First-principles data

DFT-HSE06 gives Pb on Mg's site in MgZnSe2 (space group P-4m2) (an ordered alloy) a shortest Pb–Se bond length, q = +2 of 2.63 Å, an off-center displacement of Pb (charge state +2) of 0.01 Å, a shortest Pb–Se bond length, q = 0 of 2.85 Å and an off-center displacement of Pb (charge state 0) of 0.02 Å.